Computed values

the reaction Al(CH3CH(CH2)CH3)2(CH2CHCH2)* → Al(CH3CH(CH2)CH3)(CH2CHCH2)* + CH3CH(CH2)CH3* on Al-terminated NiAl(100) by rev-vdW-DF2 => Al-C distance in the transition state (breaking bond) 2.68 Å, magnitude of the transition state's imaginary frequency (rigid slab) 62 cm-1, zero-point correction to the forward barrier 0.04 eV
decomposition of adsorbed Al(CH₃)₂Cl to adsorbed Al(CH₃)Cl and adsorbed CH₃ on Al/Ru-terminated RuAl(110) by rev-vdW-DF2 (remark: it probably has a faster way to split) => Al-C distance in the transition state (breaking bond) 2.32 Å, magnitude of the transition state's imaginary frequency (rigid slab) 112 cm-1, net Bader charge on the adsorbate in the transition state 0.15 e, zero-point correction to the forward barrier -0.03 eV
the reaction Al(CH3CH(CH2)CH3)(Cp)* → Al(Cp)* + CH3CH(CH2)CH3* on Al/Cu-terminated θ-CuAl2(101) by rev-vdW-DF2 => Al-C distance in the transition state (breaking bond) 2.41 Å, magnitude of the transition state's imaginary frequency (rigid slab) 87 cm-1, net Bader charge on the adsorbate in the transition state 0.04 e, zero-point correction to the forward barrier -0.01 eV